First-principles data

- H interstitial at the (113) twin boundary of C54-type TiSi2, most stable interstitial site, one solute atom per 0.72 nm², with a the shortest axis and c the longest: r2SCAN meta-GGA (remark: not checked against measurements) segregation energy, E_seg, with the solute at an interstitial site in bulk TiSi2 as reference (negative for attraction) -0.60 eV